antifluorite Rb2O in Fm-3m; PBEsol; shear modulus (Hill average) 9.99 GPa; Young's modulus (Hill average) 26.70 GPa; elastic constant C11 63.12 GPa; elastic constant C12 9.33 GPa; elastic constant C44 4.38 GPa
BaLa2Hg4 in #71; HSE06; formation energy -0.55 eV per atom
KLaTi2O6 in #12; PBEsol+DMFT; largest lasting moment of a d shell in the paramagnet 0.013 μB; largest instantaneous moment of a d shell 1.201 μB
Ca7As3O2 in #139; HISS; density of states within about 0.4 eV of the Fermi level 0.320 states/eV per atom
Ni2Ge in #194, +1.6% axial strain along [11-20] at fixed cross-section; LDA; density of states within about 0.2 eV of the Fermi level 0.630 states/eV per atom
Zn4SSe2Te in Pmm2, at 2 GPa; r²SCAN; computed band gap 1.67 eV
ordered Si0.5Sn0.5 in #82, -0.8% (001) biaxial strain; SevenNet-l3i5 (machine-learned potential); volume 27.2 Å³ per atom
BaGeTeO6 in P-6c2; r²SCAN; lattice constant a 5.110 Å; lattice constant c 11.65 Å; density 5.466 g/cm³; mean distance to the nearest neighbour 1.999 Å
Ca2CoRh3 in #166; PBEsol+DMFT; largest lasting moment of a d shell in the paramagnet 1.032 μB; largest instantaneous moment of a d shell 1.648 μB; mass enhancement of the quasiparticles 2.073
Na2ScBiSe2S2 in #10; PET-MAD-S 1.6 (machine-learned potential); shear modulus (Hill average) 28.37 GPa; Young's modulus (Hill average) 69.62 GPa; Poisson's ratio (Hill average) 0.227; longitudinal speed of sound in a polycrystal 4.186 km/s; transverse speed of sound in a polycrystal 2.488 km/s; elastic Debye temperature 285.8 K
C6H2B2Cl2O4 in #2; r2SCAN+D3(BJ) (remark: without LO-TO splitting); highest zone-center phonon frequency 3245 cm⁻¹
FrK2AgAu2Sb2 in #12; PBEsol (remark: without LO-TO splitting); highest zone-center phonon frequency 197 cm⁻¹